## Ti$_{2}$HfC$_{3}$(10$\bar{1}$0) (#164), 10.9 Å slab
DFT (PBE) results
N(E) within ~0.2 eV of E$_{F}$: 0.481 states/eV per atom